Task: estimate the HSE06 on r2SCAN+rVV10 geometries result for wurtzite GaN with Ca on 8.33% of the cation sites and Hf on 8.33% of the cation sites ((0001) film at +2% biaxial strain, one quasi-random Ga40Ca4Hf4N48 cell) (remark: this method missed its lab check).
Answer: computed band gap (counting any defect levels) 2.75 eV

Q: What does HSE06 on r2SCAN+rVV10 geometries give for charge-compensated In-doped tetragonal ZrO2 (P42/nmc) with In on 6.25% of cation sites and vacancies on 1.56% of O sites (+2% biaxial strain relative to the polar phase's (111) plane, lowest-energy orientation for this phase, one Zr30In2O63 SQS cell) (remark: not checked against measurements; the tetragonal cell is distorted, and is tetragonal only on average)?
A: The computed band gap (counting any defect levels) is 5.09 eV.

Task: estimate the HSE06 on r2SCAN+rVV10 geometries result for polar o-ZrO2 with 6.25% of the cations replaced by Y and 1.56% of the O sites left vacant as compensation ((001) thin film under 0% biaxial strain, one quasirandom Zr30Y2O63 supercell) (remark: not checked against measurements).
Answer: computed band gap (counting any defect levels) 4.84 eV

Task: estimate the HSE06 on r2SCAN+rVV10 geometries result for wurtzite AlN with Sc on 25% of the cation sites ((0001) film at 0% biaxial strain, one quasi-random Al36Sc12N48 cell) (remark: this method missed its lab check).
Answer: computed band gap (counting any defect levels) 4.81 eV

Q: What does GGA-PBEsol give for Ca,Mo-codoped polar orthorhombic ZrO2 (Pca2₁) with 3.12% Ca and 3.12% Mo on the cation sites (relaxed lattice parameters and positions (zero stress), one Zr30CaMoO64 SQS, no configurational averaging) (remark: not checked against measurements)?
A: The computed band gap (counting any defect levels) is 1.87 eV.

Task: estimate the GGA-PBEsol result for vacancy-compensated Zn-doped wurtzite AlN (Zn on 12.5% of cation sites, vacancies on 4.17% of N sites) (relaxed lattice parameters and positions (zero stress), one Al42Zn6N46 SQS, no configurational averaging) (remark: the same calculation in HSE06 missed its lab check).
Answer: computed band gap (counting any defect levels) 1.11 eV

Q: What does DFT-LDA give for a 4-layer stack of MoSi2N4 in AbBcBbA BcCaCcB CaAbAaC AbBcBbA stacking (stacking sequence read from the bottom up, capital letters denote anions) (remark: not checked against measurements)?
A: The computed band gap is 1.32 eV.

Task: estimate the r2SCAN+rVV10 result for the 180° DW on (11-20) in wurtzite-type BeO (armchair polarity-inversion boundary at +2% biaxial strain across the c axis) (remark: not checked against measurements; small changes of the gap are unreliable).
Answer: computed band gap (of a single domain, on the supercell's k-mesh) 8.10 eV, computed band gap (with the walls, on the supercell's k-mesh) 7.99 eV, valence band edge relative to a single domain's 0.07 eV and conduction band edge relative to a single domain's -0.03 eV

Q: What does r2SCAN+rVV10 give for antipolar orthorhombic (Pbca) ZrO2 with Ga on 6.25% of the cation sites and compensating vacancies on 1.56% of the O sites (stress-free, one quasi-random Zr30Ga2O63 cell) (remark: not checked against measurements)?
A: The computed band gap (counting any defect levels) is 4.06 eV.

Q: What does r2SCAN+rVV10 give for the (100) 180° DW in polar Pca21-phase HfO2 (unflipped tetragonal pattern, in-register polar layers, under 0% (a) and +1.5% (b) strain orthogonal to the polar axis) (remark: not checked against measurements)?
A: The computed band gap (of a single domain, on the supercell's k-mesh) is 4.96 eV, the computed band gap (with the walls, on the supercell's k-mesh) is 4.78 eV, the valence band edge relative to a single domain's is 0.05 eV and the conduction band edge relative to a single domain's is -0.13 eV.

Q: What does HSE06 on r2SCAN+rVV10 geometries give for wurtzite AlN co-doped with Zn (12.5% of cation sites) and Hf (12.5% of cation sites) (no applied stress, one quasirandom Al36Zn6Hf6N48 supercell, lowest-energy route found for polarity inversion of 48 f.u., path unconstrained)?
A: The computed band gap (at the transition state) is 2.94 eV.

Q: What does DFT-LDA give for antipolar orthorhombic (Pbca) HfO2 with La on 6.25% of the cation sites and compensating vacancies on 1.56% of the O sites, with the dopants filling adjacent cation planes in turn, normal to the polar phase's c axis (fully relaxed Hf30La2O63 supercell) (remark: not checked against measurements)?
A: The computed band gap (counting any defect levels) is 3.34 eV.

Task: estimate the rev-vdW-DF2 result for single-layer WS2 encapsulated by one MoS2 layer on each side in an AbA BaB AbA sequence (stacking listed bottom to top, anions in uppercase, layers strained to a common in-plane lattice constant) (remark: not checked against measurements).
Answer: computed band gap 1.08 eV

Q: What does HSE06 on r2SCAN+rVV10 geometries give for wurtzite AlN doped with 33.3% In on the cation sites ((0001) film biaxially strained by +3%, one Al32In16N48 SQS, P reversal in 48 f.u., lowest path found, path unconstrained)?
A: The computed band gap (at the transition state) is 2.67 eV.

Task: estimate the HSE06 on r2SCAN+rVV10 geometries result for non-polar orthorhombic (Pbcn) HfO2 with La on 12.5% of the cation sites and F on 6.25% of the anion sites (stress-free, one quasi-random Hf28La4O60F4 cell) (remark: not checked against measurements).
Answer: computed band gap (counting any defect levels) 6.42 eV

Q: What does r2SCAN+rVV10 give for the 180° DW on (10-10) in wurtzite-type GaP (IDB* zigzag inversion domain boundary, +3% biaxial strain perpendicular to the c axis) (remark: not checked against measurements; small changes of the gap are unreliable)?
A: The computed band gap (of a single domain, on the supercell's k-mesh) is 1.16 eV, the computed band gap (with the walls, on the supercell's k-mesh) is 1.11 eV, the valence band edge relative to a single domain's is 0.05 eV and the conduction band edge relative to a single domain's is 0.00 eV.

Q: What does GGA-PBEsol give for anatase TiO2 with 2 Sc for Ti and 1 W for Ti in 8 formula units (lowest arrangement found, stress-free, space group P1) (remark: not checked against measurements)?
A: The computed band gap is 2.16 eV.

Task: estimate the HSE06 on r2SCAN+rVV10 geometries result for anatase TiO2 with 2 Al for Ti and 1 O vacancy in 8 formula units (lowest arrangement found, (101) film at 0% biaxial strain, space group P-1) (remark: not checked against measurements; the anatase cell is partly reconstructed; for one orientation of the dopants).
Answer: computed band gap 4.42 eV

Task: estimate the HSE06 on r2SCAN+rVV10 geometries result for polar o-ZrO2 with 3.12% of the cations replaced by Ca and 1.56% of the O sites left vacant as compensation ((001) film biaxially strained by +1%, one Zr31CaO63 SQS, P reversal in 32 f.u., lowest path found, path unconstrained).
Answer: computed band gap (at the transition state) 5.07 eV

Task: estimate the HSE06 on r2SCAN+rVV10 geometries result for GaN:Sr,Sn (8.33 and 8.33 cat%, respectively), layered hexagonal structure with the layers fixed flat (relaxed lattice parameters and positions (zero stress), one Ga40Sr4Sn4N48 SQS, no configurational averaging) (remark: this method missed its lab check).
Answer: computed band gap (counting any defect levels) 1.91 eV

Q: What does DFT-LDA give for Ce-doped tetragonal HfO2 (P42/nmc) with 6.25% of the cation sites substituted (0% biaxial strain relative to the polar phase's (001) plane, lowest-energy orientation for this phase, one Hf30Ce2O64 SQS cell) (remark: not checked against measurements)?
A: The computed band gap (counting any defect levels) is 2.45 eV.

Q: What does HSE give for wurtzite AlN co-doped with In (4.17% of cation sites) and Lu (4.17% of cation sites) (relaxed lattice parameters and positions (zero stress), one Al44In2Lu2N48 SQS, no configurational averaging) (remark: this method missed its lab check)?
A: The computed band gap (counting any defect levels) is 4.99 eV.

Q: What does optB86b-vdW give for an antiparallel bilayer of PtSe2 in AbC AcB stacking (under a vertical pressure of 4 GPa, sites lettered from the bottom, anions in capitals) (remark: not checked against measurements)?
A: The computed band gap is 0.34 eV.

Q: What does DFT-LDA give for Ge-doped tetragonal Hf0.5Zr0.5O2 (P42/nmc) with 6.25% of the cation sites substituted (+2% biaxial strain relative to the polar phase's (111) plane, lowest-energy orientation for this phase, one Hf15Zr15Ge2O64 SQS cell) (remark: not checked against measurements; the tetragonal cell is distorted, and is tetragonal only on average)?
A: The computed band gap (counting any defect levels) is 4.18 eV.